Computed values

formula  space group  case  theory  remark  result  experiment
Na3BeAlSi2O8  P21212  -  HSE06  -  calculated E_gap 6.22 eV  -
Mn1 Ru5 Ti6  Immm  -  the RPA on formation and cohesion (on r2SCAN's orbitals)  from hcp Ti and α-Mn  RPA energy of formation ΔEf -0.689 eV atom⁻¹  -
Ba1 Mg3 N4 Ti1  P-1  -  HSE06  -  calculated E_gap 2.67 eV  -
orthorhombic GdTiO3  -  -  r2SCAN+U  -  net magnetic moment μ 1.20 μB/atom  saturation moment per atom = 1.16 μB (at high field, magnetization)
B1 La2 Pt8  Amm2  -  the RPA on formation and cohesion (on r2SCAN's orbitals)  -  RPA energy of formation ΔEf -0.819 eV atom⁻¹  -
As2 Ce3 N2  R-3m  -  r2SCAN  -  net magnetic moment μ 0.00 μB/atom  -
CuAl2-type diiron boride  -  (110) slab  r2SCAN  -  surface energy per unit area 3.05 J/m^2  -
chalcopyrite BeSnP2  -  -  r2SCAN+rVV10  -  mean atomic volume 19.7 Å^3/atom  -
ZrFe5Si3  P4/mmm  -  r2SCAN+DMFT at 600 K with a fixed double counting  -  magnetic-ion contribution to the states at the poorer edge of the DMFT gap (0 if there is no gap or a wide band sets it) 0.00 %; mean persistent Fe moment (DMFT) 1.04 Bohr magnetons  -
elpasolite-type Cs2AgInF6  -  -  r2SCAN+rVV10  -  net magnetic moment μ 0.00 μB/atom  -
SrIn2P2  P63/mmc  -  DD-RSH-CAM with spin-orbit coupling  -  calculated E_gap 1.02 eV  -
PbCl2-type barium fluoride  -  -  HSE06  -  calculated Eg^dir 9.12 eV  BaF2 (fluorite, Fm-3m): smallest direct gap = 11.0 eV (single crystal, Γ15-Γ1 interband transition, above exciton peak, reflection spectra)